Simulation summary

Q: What does r²SCAN with the RPA's correction give for the point defect V(C) (q = 0) in cubic C4 Hf3 Ta1 (space group Pm-3m, No. 221)?
A: The energy of a vacancy of the most electronegative element with the RPA's correction is 1.12 eV.

Q: What does r²SCAN with the RPA's correction give for a neutral N vacancy in Sc3Ti6N8 (space group P-31m)?
A: The energy of a vacancy of the most electronegative element with the RPA's correction is 3.92 eV.